First-principles data

When an Ir substitutional on In in ZnInGaO<sub>4</sub> (space group R3m, No. 160) is calculated with r²SCAN with HSE06 band edges, the E(+3/+2) - E<sub>VBM</sub> is 0.40 eV, the E<sub>CBM</sub> - E(+3/+2) is 2.61 eV, the E(+2/+1) - E<sub>VBM</sub> is 1.04 eV, the E<sub>CBM</sub> - E(+2/+1) is 1.97 eV, the E(+1/0) - E<sub>VBM</sub> is 1.94 eV and the E<sub>CBM</sub> - E(+1/0) is 1.07 eV.

When migration of the K interstitial in fluorite-type CaF<sub>2</sub> (q = +1) is calculated with r2SCAN, the E<sub>mig</sub> for 3D diffusion is 2.21 eV.

We ran r²SCAN+U on a (310) slab of magnesioferrite (MgFe<sub>2</sub>O<sub>4</sub>) (terminated by a half layer of FeO<sub>2</sub>, with O beneath) and found that its surface energy is 1.49 J/m2.

When migration of the Li interstitial in zinc-blende BAs (q = +1) is calculated with RPA+ on HSE06's orbitals (remark: this method missed its lab check), the barrier to long-range migration in 3D is 1.38 eV.

We ran r2SCAN on the Sr–Sc complex (Sr<sub>Hf</sub>–Sc<sub>Hf</sub>) in monoclinic HfO<sub>2</sub> (space group P2<sub>1</sub>/c, No. 14) (remark: the host may rearrange around Sc_Hf–Sr_Hf(0); the host may rearrange around Sr_Hf(+1)) and found that its binding energy ((Sc<sub>Hf</sub>-Sr<sub>Hf</sub>)<sup>×</sup> from Sc<sub>Hf</sub>′ + Sr<sub>Hf</sub><sup>•</sup>, positive means attraction) is 0.91 eV.

When the (010) surface of ZnBe2Te3 (space group Cc) (ending in ZnBeTe over Te, from the bulk band edges) is calculated with r2SCAN, the ionization potential (IP) is 5.39 eV.

When a (001) slab of MgTi<sub>14</sub>O<sub>25</sub> (space group C2/c, No. 15) (terminated by 5 O, with Ti<sub>5</sub>O<sub>5</sub> beneath, from the bulk band edges) is calculated with r²SCAN+U, the ionization potential (IP) is 4.48 eV.

When the Sc_Y + Y_Sc antisite pair in Y<sub>4</sub>ScRu<sub>5</sub> (space group P4/mmm, No. 123) (charge: 0) is calculated with r2SCAN, the defect formation energy E<sub>form</sub> of a closely spaced antisite pair is 0.01 eV.

We ran DD-RSH-CAM on interstitial H in Sr<sub>3</sub>Sc<sub>2</sub>O<sub>6</sub> (space group I4/mmm, No. 139) and found that its E(+1/-1) - E<sub>VBM</sub> is 3.56 eV and its E<sub>CBM</sub> - E(+1/-1) is 1.95 eV.

When Zr on Sc's site in ScVTe2O8 (space group P21/c) is calculated with r²SCAN+rVV10 with HSE06 band edges (remark: further charges may be stable), the E(+1/0) - E<sub>VBM</sub> is 3.19 eV and the E<sub>CBM</sub> - E(+1/0) is 0.80 eV.

We ran r²SCAN with HSE06 band edges on a N substitutional on O in Ag<sub>2</sub>W<sub>2</sub>O<sub>7</sub> (space group P-1, No. 2) (site 2i at 0.11 0.14 1.0) and found that its emission linewidth at room temperature for electron capture by the 0 charge state is 0.35 eV.

When a Ca substitutional on La in La<sub>2</sub>O<sub>2</sub>(SO<sub>4</sub>) (space group C2/c, No. 15) is calculated with HSE06, the E(+2/+1) - E<sub>VBM</sub> is 1.00 eV, the E<sub>CBM</sub> - E(+2/+1) is 5.79 eV, the E(+1/-1) - E<sub>VBM</sub> is 1.28 eV and the E<sub>CBM</sub> - E(+1/-1) is 5.51 eV.

We ran r²SCAN with HSE06 band edges on a Mg substitutional on Ga in CuGa<sub>2</sub>AsS<sub>2</sub> (space group I-4m2, No. 119) and found that its E(0/-1) - E<sub>VBM</sub> is 0.07 eV and its E<sub>CBM</sub> - E(0/-1) is 1.09 eV.

We ran HSE06 on the vacancy–Si complex (v<sub>La</sub>–Si<sub>Al</sub>) in rhombohedral perovskite LaAlO<sub>3</sub> (remark: the host may rearrange around Si_Al–v_La(+1)) and found that its total magnetic moment in charge state +1 is 1 μ_B.

When the (110) surface of Mg2TaN3 (space group C2/c) (ending in MgN over Mg) is calculated with r2SCAN, the surface energy is 1.61 J/m2.

When a (51-2) slab of Sr<sub>6</sub>Mg<sub>7</sub>H<sub>26</sub> (space group C2/m, No. 12) (terminated by a half layer of H, with H, H, a half layer of H and 2 H beneath) is calculated with r2SCAN, the surface energy is 0.53 J/m2.

When migration of the In interstitial in cuprite Cu<sub>2</sub>O (q = +1) is calculated with HSE06, the E<sub>mig</sub> for 3D diffusion is 0.43 eV.

We ran HSE06 on a learned potential's paths on Mn migration by the vacancy mechanism in alpha-MnS (space group Fm-3m) (charge: 2, path: the easiest) and found that its migration energy ΔE<sub>m</sub> is 1.00 eV.

When the (103) surface of ThCr2Si2-type BaRh2As2 (space group I4/mmm) (ending in Rh over As) is calculated with r2SCAN, the vertical relaxation of surface rhodium (negative towards the centre of the slab) is -0.35 Å.

When Zn vacancy in CdZnS2 (space group P-4m2) is calculated with r²SCAN with HSE06 band edges (remark: further charges may be stable), the zero-phonon energy for electron capture at a centre of charge -1 is 1.38 eV, the relaxation energy for electron capture in charge state -1 is 0.48 eV, the mean phonon energy ħω for electron capture at q = -1 is 20 meV, the lower limit on the Huang–Rhys factor for electron capture by a center of charge -1 is 24.2, the classical activation energy for non-radiative electron capture by a centre of charge -1 is 0.42 eV and the vertical emission energy for radiative electron capture by the -1 state is 0.90 eV.

We ran r²SCAN+rVV10 on a (111) slab of SrSbSe<sub>2</sub>F (space group P4/nmm, No. 129) (Sr-terminated, with Se beneath) and found that its vertical relaxation of surface strontium (negative towards the centre of the slab) is -0.28 Å.

When a (001) slab of TiNb<sub>5</sub>C<sub>4</sub> (space group C2/m, No. 12) (terminated by a half layer of Nb, with Nb and C beneath) is calculated with r2SCAN, the scalar surface stress ½ Tr f (positive if tensile) is 1.1 N/m.

We ran r²SCAN with HSE06 band edges on a missing Sc atom in Ba<sub>2</sub>ScO<sub>3</sub>F (space group I4mm, No. 107) (in the growth that favours it most) and found that its defect formation energy of the +3 charge state for E<sub>F</sub> at the valence band edge is 1.90 eV, its defect formation energy of the +2 charge state for E<sub>F</sub> at the valence band edge is 2.42 eV, its defect formation energy of the +1 charge state for E<sub>F</sub> at the valence band edge is 3.16 eV, its defect formation energy of the 0 charge state for E<sub>F</sub> at the valence band edge is 4.56 eV, its defect formation energy of the -1 charge state for E<sub>F</sub> at the valence band edge is 6.09 eV and its defect formation energy of the -2 charge state for E<sub>F</sub> at the valence band edge is 6.80 eV.

We ran r²SCAN+rVV10 on MgHgSeS (space group R3m, No. 160) and found that its mean atomic volume is 25.7 Å3/atom.